According to RPBE, a substitutional Co impurity (Co_Ag) in silver (space group Fm-3m) has a Co defect site moment along the supercell's total magnetic moment of 1.96 μ_B.
At the PBEsol level, Co on the Si site (Co_Si) in nickel monosilicide (space group Pnma) shows a Co defect site moment along the supercell's total magnetic moment of 1.53 μ_B.